Relaxed structures from a DFT study of interstitial H near the interface of Al2O3 on Si(001)

They can include metastable forms and reference structures, such as a clean host or a free molecule. Learned potentials proposed many of the starting structures, and made any amorphous part.

A periodic cell (Al54H5O93Si104, net moment 1 μB), relaxed in r2SCAN:
256
Lattice="10.8885 0 0 0 10.8885 0 0.0498 0.3116 31.9149" pbc="T T T"
O 1.467 4.251 0.007
O 4.043 7.084 0.093
Si 8.366 2.57 0.547
Si 0.246 5.29 0.52
Si 5.113 5.913 0.527
Si 6.006 10.423 0.492
Si 7.738 8.754 0.623
Si 10.695 0.424 0.678
Si 2.57 3.186 0.675
Si 3.05 8.248 0.695
Si 6.87 1.326 1.839
Si 1.393 6.955 1.793
Si 6.815 6.962 1.825
Si 1.438 1.542 1.936
Si 9.576 4.151 1.863
Si 9.497 9.679 1.871
Si 4.111 4.331 1.971
Si 4.316 9.665 1.99
Si 5.519 2.829 3.141
Si 8.215 5.577 3.146
Si 2.847 0.145 3.216
Si 0.041 8.301 3.159
Si 8.215 0.121 3.336
Si 0.017 2.84 3.307
Si 2.715 5.65 3.296
Si 5.55 8.253 3.357
Si 6.867 4.203 4.529
Si 9.568 6.941 4.545
Si 1.426 9.661 4.534
Si 4.163 1.522 4.582
Si 1.393 4.233 4.624
Si 9.577 1.483 4.667
Si 4.117 6.943 4.658
Si 6.892 9.623 4.687
Si 0.082 0.109 5.949
Si 2.779 2.859 5.947
Si 5.502 5.544 5.934
Si 5.502 0.138 5.963
Si 8.205 2.873 5.962
Si 0.031 5.595 5.952
Si 2.76 8.322 5.962
Si 8.256 8.266 5.994
Si 1.425 1.482 7.314
Si 6.863 1.493 7.328
Si 4.144 4.204 7.304
Si 9.575 4.226 7.32
Si 1.412 6.943 7.317
Si 6.861 6.904 7.317
Si 9.62 9.646 7.322
Si 4.131 9.666 7.32
Si 2.777 0.124 8.681
Si 8.25 0.123 8.67
Si 0.049 2.845 8.669
Si 5.489 2.851 8.668
Si 2.787 5.565 8.659
Si 8.223 5.568 8.69
Si 0.071 8.3 8.686
Si 5.497 8.286 8.666
Si 4.132 1.491 10.021
Si 1.42 4.206 10.022
Si 6.865 4.19 10.025
Si 4.151 6.908 10.038
Si 9.586 6.955 10.028
Si 6.879 9.647 10.02
Si 9.589 1.484 10.065
Si 1.425 9.649 10.051
Si 5.533 0.159 11.348
Si 0.071 0.115 11.426
Si 2.762 2.825 11.386
Si 8.188 2.836 11.414
Si 0.057 5.587 11.359
Si 5.547 5.557 11.394
Si 2.774 8.26 11.386
Si 8.23 8.293 11.409
Si 4.201 9.639 12.635
Si 4.185 4.15 12.695
Si 9.555 4.255 12.697
Si 1.423 1.481 12.802
Si 6.837 1.477 12.817
Si 1.4 6.908 12.765
Si 6.925 6.892 12.786
Si 9.569 9.663 12.788
Si 2.842 5.501 14.003
Si 5.563 8.348 14.016
Si 2.86 10.913 14.043
Si 10.844 2.899 14.057
Si 10.888 8.257 14.138
Si 5.46 2.839 14.193
Si 8.28 5.537 14.213
Si 8.201 11.02 14.19
Si 4.17 6.967 15.245
Si 1.44 4.174 15.346
Si 1.427 9.644 15.371
Si 4.077 1.407 15.525
Si 9.475 1.624 15.525
Si 6.867 9.611 15.497
Si 6.844 4.193 15.57
Si 9.591 6.942 15.654
Si 0.435 0.573 16.415
Si 2.119 2.259 16.555
Si 2.689 8.125 16.611
Si 0.517 5.804 16.726
Si 5.701 5.925 16.656
Si 7.968 8.134 17.003
Si 7.981 2.734 17.1
O 1.589 6.994 17.143
O 6.846 6.951 17.294
O 6.899 1.454 17.605
Si 5.194 1.55 17.582
H 0.127 0.287 17.846
H 4.915 5.396 17.786
O 3.591 8.691 17.805
H 4.91 2.978 17.864
O 2.181 2.323 18.23
O 0.415 5.047 18.172
O 8.539 8.793 18.353
O 8.384 3.361 18.513
O 5.05 0.666 18.966
Al 1.582 0.875 19.302
Al 0.972 3.665 19.266
O 1.515 10.047 19.288
Al 6.999 0.875 19.478
Al 3.716 8.293 19.471
O 8.764 0.613 19.645
O 0.305 2.07 19.694
O 2.421 4.673 19.653
Al 1.126 6.089 19.732
O 5.406 7.622 19.661
O 5.347 4.744 19.856
O 7.914 5.604 19.894
Al 8.648 9.617 19.923
O 2.235 7.494 20.021
Al 6.249 6.158 20.085
O 10.678 7.268 20.072
Al 7.721 3.777 20.19
O 6.89 10.131 20.255
O 6.643 2.334 20.366
Al 0.855 8.812 20.364
O 0.12 4.774 20.517
Al 4.319 0.281 20.566
O 2.757 1.078 20.63
Al 3.853 4.453 20.609
Al 9.823 1.582 20.673
Al 9.163 6.583 20.729
O 4.252 9.449 20.714
O 10.174 9.67 20.813
Al 5.985 8.759 20.971
O 8.115 8.099 21.085
O 9.116 3.128 21.239
O 4.1 3.042 21.653
O 6.142 6.618 21.833
O 5.263 0.755 21.974
O 3.425 5.546 22.033
O 10.599 0.943 22.104
Al 2.656 2.058 22.086
Al 5.853 2.534 22.094
O 6.945 4.071 22.088
O 1.376 9.251 22.138
O 1.445 3.338 22.246
Al 10.523 4.388 22.17
O 9.106 5.672 22.282
Al 10.623 10.04 22.534
O 6.206 9.168 22.737
Al 4.684 6.489 22.786
Al 8.203 8.442 22.876
O 7.389 1.69 22.965
Al 8.343 3.143 23.021
Al 2.179 4.746 23.006
Al 6.681 10.96 22.954
Al 7.244 5.586 23.119
O 0.725 5.683 23.064
O 9.994 8.334 23.203
O 3.986 7.972 23.3
O 8.345 10.214 23.263
O 2.076 1.083 23.412
Al 2.436 8.789 23.422
O 10.086 3.163 23.544
Al 0.297 1.717 23.687
O 5.295 2.75 23.985
O 5.484 5.58 24.031
Al 10.894 7.026 23.978
O 7.655 7.169 23.976
O 7.948 4.363 24.348
Al 4.986 9.214 24.28
O 10.7 10.84 24.297
O 2.964 4.095 24.421
O 1.466 7.887 24.608
O 3.236 9.879 24.618
O 5.778 10.844 24.552
Al 4.729 4.212 24.723
Al 9.085 10.478 24.866
Al 2.192 0.478 25.129
Al 5.097 1.445 25.109
O 10.249 6.178 25.382
O 1.006 2.027 25.454
Al 8.867 5.084 25.619
O 3.468 1.614 25.74
Al 7.378 7.687 25.658
O 5.693 8.309 25.661
O 8.531 9.049 25.736
Al 2.293 3.182 25.898
O 8.548 0.619 26.21
Al 1.96 8.415 26.258
O 1.47 10.206 26.439
O 4.458 4.349 26.499
O 1.839 4.943 26.53
O 7.711 6.116 26.466
O 5.881 2.042 26.586
O 9.866 4.243 26.838
O 3.449 7.45 26.78
Al 0.272 5.738 26.937
Al 3.371 5.712 27.089
Al 7.351 1.384 27.202
O 0.772 7.513 27.223
Al 5.175 8.123 27.434
Al 8.215 9.758 27.398
Al 4.705 2.868 27.686
O 7.229 8.301 27.719
Al 0.41 10.878 27.723
O 2.711 2.922 27.777
Al 9.673 2.986 28.011
O 9.94 9.732 27.965
O 7.962 2.66 28.195
Al 7.6 6.598 28.193
O 7.041 10.899 28.237
O 5.633 6.546 28.267
O 10.603 1.519 28.353
O 4.66 9.438 28.389
Al 10.62 8.14 28.519
O 9.418 6.895 28.561
O 0.515 5.224 28.702
O 4.413 1.358 28.78
O 3.299 5.293 28.875
O 1.789 10.94 28.925
Al 2.686 1.546 28.966
O 5.585 3.779 28.961
Al 1.898 4.199 28.959
Al 5.438 10.762 29.129
O 7.946 5.226 29.307
Al 4.992 5.403 29.425
Al 7.265 3.641 29.542
Al 9.8 5.409 29.633
O 9.905 3.518 29.701
O 1.631 2.675 29.935
O 0.558 8.572 29.916
Al 10.83 2.061 30.193
Al 1.404 9.938 30.372
O 5.696 10.926 30.844
O 0.389 0.413 31.03
O 5.54 5.544 31.034
H 8.202 8.693 31.149
O 7.527 3.152 31.158
O 10.289 6.019 31.176
H 3.448 2.882 31.514
O 2.643 9.615 31.479
O 9.778 1.967 31.88

A periodic cell (Al54H5O93Si104, net moment 1 μB), relaxed in r2SCAN:
256
Lattice="10.8885 0 0 0 10.8885 0 0.0498 0.3116 31.9149" pbc="T T T"
O 4.065 7.101 0.091
Si 0.256 5.304 0.507
Si 5.132 5.93 0.541
Si 6.017 10.43 0.507
Si 8.37 2.575 0.572
Si 7.756 8.772 0.634
Si 10.699 0.42 0.705
Si 2.584 3.218 0.656
Si 3.064 8.258 0.697
Si 1.405 6.966 1.793
Si 6.835 6.979 1.835
Si 6.875 1.334 1.858
Si 1.458 1.565 1.923
Si 9.599 4.162 1.865
Si 9.505 9.688 1.902
Si 4.12 4.349 1.974
Si 4.325 9.679 1.997
Si 2.866 0.174 3.218
Si 5.533 2.85 3.15
Si 8.242 5.597 3.151
Si 0.064 8.315 3.172
Si 0.043 2.859 3.311
Si 2.73 5.67 3.304
Si 8.227 0.14 3.358
Si 5.568 8.274 3.366
Si 6.89 4.225 4.532
Si 1.45 9.686 4.538
Si 4.182 1.546 4.594
Si 1.413 4.254 4.636
Si 9.591 6.96 4.558
Si 9.602 1.506 4.674
Si 4.137 6.964 4.666
Si 6.905 9.644 4.708
Si 5.531 5.57 5.938
Si 0.11 0.136 5.954
Si 5.522 0.17 5.982
Si 2.804 2.887 5.959
Si 8.233 2.901 5.964
Si 0.058 5.621 5.965
Si 8.282 8.29 6.005
Si 2.787 8.352 5.967
Si 1.453 1.508 7.323
Si 6.894 1.53 7.338
Si 4.175 4.235 7.312
Si 9.6 4.251 7.329
Si 6.888 6.929 7.326
Si 1.441 6.977 7.325
Si 4.152 9.694 7.334
Si 9.649 9.676 7.328
Si 2.799 0.154 8.695
Si 8.283 0.159 8.67
Si 0.082 2.876 8.671
Si 5.526 2.892 8.678
Si 2.826 5.609 8.661
Si 8.254 5.597 8.695
Si 0.104 8.337 8.692
Si 5.532 8.319 8.668
Si 4.176 1.517 10.017
Si 1.461 4.243 10.011
Si 6.894 4.24 10.047
Si 4.185 6.956 10.048
Si 9.62 6.987 10.025
Si 6.921 9.676 10.019
Si 9.621 1.519 10.065
Si 1.445 9.686 10.075
Si 5.577 0.185 11.341
Si 0.108 5.632 11.339
Si 0.089 0.16 11.442
Si 2.812 2.863 11.353
Si 8.223 2.869 11.406
Si 5.589 5.631 11.413
Si 2.816 8.308 11.398
Si 8.268 8.322 11.399
Si 4.221 4.196 12.668
Si 9.592 4.308 12.658
Si 4.243 9.694 12.656
Si 1.48 1.534 12.77
Si 6.879 1.5 12.807
Si 1.446 6.945 12.761
Si 6.962 6.98 12.826
Si 9.585 9.679 12.798
Si 0.032 2.961 13.968
Si 2.882 5.532 13.979
Si 2.924 11.022 14.023
Si 5.519 2.891 14.139
Si 0.066 8.303 14.12
Si 5.584 8.421 14.075
Si 8.342 5.595 14.171
Si 8.197 11.02 14.196
Si 1.48 4.209 15.316
Si 4.231 6.955 15.252
Si 1.535 9.676 15.333
Si 9.602 1.609 15.373
Si 4.136 1.533 15.527
Si 6.931 4.211 15.501
Si 9.655 6.978 15.619
Si 6.818 9.708 15.674
Si 0.545 0.604 16.355
Si 2.176 2.32 16.523
Si 5.801 5.917 16.631
Si 2.753 8.135 16.581
Si 0.566 5.849 16.679
Si 8.143 2.684 16.863
Si 5.66 0.507 16.996
Si 8.045 8.131 16.963
O 1.631 7.037 17.133
O 6.921 6.955 17.295
O 7.081 1.414 17.444
H 0.173 0.364 17.792
H 5.046 5.356 17.772
O 3.628 8.713 17.808
O 0.45 5.106 18.149
O 2.121 2.432 18.206
O 8.748 3.308 18.234
O 8.626 8.776 18.328
O 5.234 0.538 18.69
Al 1.595 0.886 19.204
Al 0.936 3.65 19.19
Al 7.02 0.887 19.296
O 1.481 10.063 19.309
Al 3.704 8.234 19.454
O 8.749 0.639 19.634
O 0.34 2.046 19.738
H 5.949 3.202 19.728
Al 1.064 6.078 19.712
O 5.364 7.482 19.715
Al 8.171 3.75 19.827
O 2.319 4.668 19.755
O 7.895 5.518 19.827
O 6.733 2.587 19.901
O 5.208 4.612 19.851
Al 8.652 9.6 19.873
O 2.201 7.483 20.008
Al 6.195 5.987 20.128
O 10.646 7.261 20.11
O 6.913 10.111 20.145
Al 4.409 0.277 20.336
O 10.839 4.747 20.442
Al 0.835 8.809 20.358
O 2.86 1.107 20.49
O 4.297 9.462 20.602
Al 9.872 1.484 20.678
Al 3.739 4.425 20.695
Al 9.135 6.534 20.72
O 10.135 9.668 20.816
Al 6.013 8.741 20.868
O 8.059 8.041 21.052
O 9.084 3.023 21.178
O 5.413 0.836 21.712
O 4.051 3.023 21.753
O 6.13 6.46 21.859
Al 2.589 1.995 22.012
O 10.599 0.888 22.128
Al 10.515 4.353 22.146
O 3.384 5.53 22.096
O 1.339 9.217 22.14
O 1.416 3.329 22.199
O 6.834 3.98 22.192
Al 5.753 2.558 22.345
O 9.039 5.586 22.253
Al 10.582 9.986 22.55
O 6.185 9.145 22.648
Al 4.672 6.455 22.819
Al 8.153 8.396 22.849
Al 6.674 10.932 22.864
O 7.353 1.665 22.99
Al 8.3 3.129 22.984
Al 2.14 4.698 23.047
O 0.681 5.643 23.046
Al 7.197 5.518 23.146
O 9.95 8.274 23.182
O 8.32 10.175 23.237
O 3.97 7.964 23.257
O 2.05 1.059 23.386
Al 2.401 8.745 23.416
O 10.052 3.122 23.485
Al 0.258 1.678 23.697
Al 10.862 6.986 23.982
O 7.601 7.138 23.963
O 5.235 2.708 24.096
O 5.424 5.558 24.103
Al 4.946 9.192 24.245
O 10.66 10.795 24.309
O 7.945 4.324 24.364
O 5.688 10.841 24.428
O 2.915 4.039 24.455
O 1.441 7.839 24.603
O 3.188 9.841 24.608
Al 4.665 4.196 24.795
Al 9.031 10.457 24.861
Al 2.139 0.437 25.121
Al 5.031 1.371 25.182
O 0.958 1.996 25.438
O 10.222 6.146 25.387
Al 8.842 5.054 25.638
O 5.655 8.312 25.639
Al 7.336 7.66 25.652
O 8.487 9.025 25.723
O 3.4 1.551 25.778
Al 2.236 3.146 25.943
O 8.482 0.597 26.195
Al 1.927 8.382 26.261
O 1.427 10.17 26.437
O 1.805 4.926 26.527
O 7.672 6.089 26.46
O 5.822 1.975 26.64
O 4.412 4.312 26.555
O 3.418 7.419 26.787
O 9.844 4.215 26.852
Al 0.245 5.708 26.955
Al 3.321 5.684 27.136
Al 7.322 1.358 27.233
O 0.742 7.484 27.224
Al 5.14 8.101 27.428
Al 8.177 9.725 27.396
Al 4.662 2.839 27.746
O 7.186 8.267 27.696
Al 0.377 10.842 27.739
O 2.658 2.902 27.817
Al 9.646 2.962 28.032
O 9.9 9.7 27.955
O 7.93 2.645 28.208
Al 7.565 6.568 28.19
O 5.592 6.519 28.265
O 7.021 10.865 28.255
O 10.564 1.486 28.361
O 4.639 9.428 28.372
O 9.388 6.865 28.544
Al 10.588 8.113 28.519
O 0.495 5.203 28.718
O 4.368 1.333 28.82
O 3.265 5.269 28.921
O 1.753 10.906 28.93
Al 2.639 1.515 28.997
O 5.556 3.76 28.996
Al 1.861 4.181 29.071
Al 5.41 10.737 29.153
O 7.921 5.205 29.306
Al 4.968 5.392 29.454
Al 7.239 3.625 29.569
Al 9.771 5.391 29.645
O 9.884 3.498 29.711
O 0.53 8.552 29.908
O 1.589 2.628 29.979
Al 10.784 2.026 30.223
Al 1.374 9.911 30.389
O 5.698 10.915 30.853
O 0.358 0.379 31.045
O 5.555 5.556 31.043
O 7.53 3.148 31.178
O 10.277 6.022 31.17
H 8.225 8.72 31.159
H 3.469 2.937 31.485
O 2.645 9.601 31.461
O 9.775 1.959 31.892
O 1.538 4.593 31.863

A periodic cell (Al54H5O93Si104, charge -1), relaxed in r2SCAN:
256
Lattice="10.8885 0 0 0 10.8885 0 0.0498 0.3116 31.9149" pbc="T T T"
O 1.443 4.251 0.046
O 4.039 7.108 0.108
Si 0.23 5.302 0.53
Si 5.107 5.931 0.531
Si 6.006 10.437 0.504
Si 8.372 2.583 0.555
Si 7.741 8.776 0.646
Si 10.699 0.445 0.686
Si 2.561 3.201 0.694
Si 3.043 8.268 0.712
Si 6.866 1.35 1.847
Si 1.38 6.977 1.801
Si 6.805 6.986 1.84
Si 9.561 4.176 1.88
Si 9.496 9.71 1.891
Si 1.434 1.562 1.958
Si 4.104 4.355 1.981
Si 4.31 9.692 2.003
Si 2.846 0.175 3.237
Si 5.518 2.86 3.154
Si 8.207 5.608 3.165
Si 0.04 8.332 3.176
Si 0.01 2.873 3.323
Si 2.709 5.681 3.307
Si 8.209 0.155 3.353
Si 5.545 8.286 3.374
Si 6.857 4.24 4.548
Si 4.158 1.563 4.601
Si 1.383 4.272 4.64
Si 9.56 6.98 4.563
Si 1.42 9.697 4.554
Si 9.568 1.523 4.685
Si 4.106 6.981 4.673
Si 6.881 9.664 4.709
Si 0.076 0.153 5.967
Si 5.494 0.186 5.991
Si 2.773 2.906 5.965
Si 8.198 2.918 5.982
Si 0.025 5.64 5.974
Si 5.494 5.588 5.951
Si 8.25 8.31 6.015
Si 2.754 8.365 5.983
Si 1.415 1.535 7.331
Si 4.132 4.258 7.326
Si 9.563 4.277 7.342
Si 1.402 6.997 7.341
Si 6.849 6.953 7.337
Si 4.117 9.716 7.346
Si 9.611 9.698 7.342
Si 6.854 1.55 7.355
Si 2.761 0.181 8.707
Si 8.243 0.179 8.692
Si 0.041 2.9 8.69
Si 5.48 2.916 8.695
Si 2.783 5.629 8.684
Si 8.212 5.623 8.714
Si 5.492 8.341 8.689
Si 0.063 8.361 8.712
Si 4.125 1.549 10.039
Si 1.409 4.272 10.036
Si 9.572 7.018 10.049
Si 6.875 9.704 10.044
Si 9.577 1.544 10.088
Si 6.846 4.264 10.063
Si 4.139 6.981 10.07
Si 1.401 9.722 10.089
Si 5.528 0.217 11.367
Si 2.756 2.892 11.39
Si 8.174 2.895 11.433
Si 5.54 5.649 11.441
Si 0.048 5.659 11.375
Si 2.769 8.348 11.418
Si 8.225 8.358 11.442
Si 0.041 0.185 11.478
Si 4.169 4.222 12.704
Si 9.532 4.33 12.698
Si 4.189 9.734 12.684
Si 6.832 1.526 12.839
Si 1.415 1.567 12.815
Si 1.384 6.999 12.776
Si 6.912 7.002 12.853
Si 9.535 9.725 12.855
Si 10.839 2.994 14.042
Si 2.816 5.584 13.99
Si 2.872 0.164 14.077
Si 5.54 8.458 14.1
Si 5.451 2.897 14.182
Si 8.277 5.609 14.233
Si 10.901 8.342 14.188
Si 8.157 0.188 14.27
Si 1.436 4.257 15.322
Si 4.155 7.016 15.257
Si 1.465 9.748 15.397
Si 9.518 1.686 15.505
Si 4.1 1.528 15.592
Si 6.84 4.228 15.555
Si 9.607 6.984 15.682
Si 6.776 9.72 15.713
Si 0.498 0.688 16.435
Si 2.172 2.393 16.569
Si 2.697 8.193 16.63
Si 5.68 5.935 16.651
Si 0.536 5.861 16.754
Si 7.99 2.738 17.035
Si 7.974 8.123 17.02
Si 5.608 0.468 17.092
O 1.577 7.085 17.117
O 6.841 6.943 17.288
O 6.997 1.404 17.5
H 2.653 0.52 17.739
H 0.091 0.297 17.811
H 4.888 5.393 17.772
O 3.629 8.672 17.843
O 2.216 2.872 18.103
O 0.45 5.145 18.218
O 8.521 8.747 18.4
O 8.373 3.316 18.476
O 5.285 0.347 18.743
Al 1.728 0.682 19.103
Al 1.045 3.641 19.209
Al 7.066 0.858 19.405
O 1.408 9.901 19.35
Al 3.703 8.224 19.505
O 8.828 0.568 19.579
O 0.468 1.967 19.591
O 5.421 7.557 19.673
O 2.405 4.703 19.812
O 5.348 4.673 19.829
Al 1.117 6.025 19.816
O 7.908 5.538 19.88
Al 8.666 9.599 19.944
Al 6.244 6.083 20.088
O 2.233 7.43 20.08
Al 7.726 3.702 20.152
O 10.665 7.182 20.175
O 6.617 2.272 20.308
O 2.903 1.017 20.446
Al 0.82 8.713 20.435
O 6.955 10.146 20.363
Al 4.452 11.085 20.389
O 0.111 4.643 20.515
Al 9.95 1.533 20.564
Al 3.877 4.405 20.631
Al 9.116 6.535 20.732
O 4.299 9.392 20.7
O 10.131 9.582 20.887
Al 6.035 8.702 20.962
O 8.071 8.03 21.091
O 9.116 3.021 21.179
O 4.111 2.981 21.648
O 6.147 6.509 21.842
O 5.257 0.695 21.902
O 10.665 0.899 22.039
Al 2.737 1.876 21.984
Al 5.854 2.46 22.056
O 6.958 3.99 22.07
Al 10.466 4.343 22.146
O 3.456 5.456 22.096
O 1.369 9.174 22.172
O 9.084 5.608 22.273
O 1.479 3.123 22.351
Al 10.641 10.014 22.55
O 6.219 9.086 22.741
Al 4.701 6.428 22.81
O 7.369 1.617 22.937
Al 8.223 8.39 22.88
Al 6.679 10.885 22.885
Al 8.339 3.053 22.984
Al 2.188 4.611 22.995
O 0.731 5.571 23.035
Al 7.249 5.513 23.113
O 10.002 8.264 23.224
O 2.172 0.903 23.335
O 4.005 7.926 23.287
O 8.352 10.162 23.266
Al 2.443 8.709 23.429
Al 0.415 1.756 23.538
O 10.072 3.115 23.49
Al 10.918 6.943 23.947
O 5.301 2.703 23.974
O 7.674 7.105 23.97
O 5.515 5.541 24.064
O 7.957 4.287 24.339
Al 4.998 9.149 24.275
O 10.73 10.811 24.264
O 2.983 4.084 24.459
O 5.746 10.792 24.495
O 1.488 7.776 24.598
Al 4.754 4.165 24.721
O 3.21 9.733 24.718
Al 9.118 10.446 24.85
Al 2.173 0.413 25.082
Al 5.094 1.389 25.082
O 1.047 2.008 25.333
O 10.276 6.111 25.364
Al 8.881 5.028 25.597
Al 7.407 7.643 25.64
O 3.467 1.534 25.708
O 5.724 8.268 25.66
O 8.556 9.011 25.733
Al 2.328 3.108 25.869
O 8.562 0.574 26.207
Al 2.006 8.405 26.21
O 1.446 10.186 26.435
O 4.503 4.305 26.504
O 7.743 6.079 26.459
O 5.881 1.978 26.573
O 1.861 4.87 26.609
O 9.879 4.202 26.83
O 3.479 7.411 26.771
Al 0.288 5.721 26.926
Al 3.419 5.676 27.074
Al 7.36 1.341 27.188
O 0.804 7.496 27.202
Al 5.201 8.089 27.429
Al 8.232 9.722 27.387
Al 4.737 2.83 27.685
O 2.749 2.85 27.737
O 7.243 8.27 27.721
Al 0.413 10.847 27.727
Al 9.672 2.955 28.001
O 9.948 9.705 27.977
O 7.963 2.623 28.185
Al 7.62 6.57 28.18
O 7.058 10.864 28.238
O 10.618 1.501 28.34
O 5.653 6.506 28.258
O 4.684 9.397 28.399
Al 10.651 8.113 28.503
O 9.435 6.878 28.553
O 0.512 5.216 28.701
O 4.435 1.325 28.791
Al 1.908 4.178 28.828
O 3.326 5.251 28.856
O 1.794 10.922 28.932
Al 2.706 1.519 28.96
O 5.605 3.745 28.972
Al 5.458 10.728 29.132
O 7.96 5.204 29.301
Al 5.008 5.371 29.423
Al 7.29 3.614 29.535
Al 9.812 5.393 29.626
O 9.9 3.496 29.689
O 1.647 2.685 29.886
O 0.57 8.557 29.913
Al 10.857 2.065 30.179
Al 1.398 9.932 30.378
O 5.71 10.909 30.849
O 0.394 0.424 31.037
O 5.529 5.559 31.038
O 7.535 3.153 31.163
O 10.277 6.008 31.176
H 8.209 8.717 31.175
H 3.425 2.892 31.526
O 2.633 9.632 31.497
O 9.79 1.989 31.892
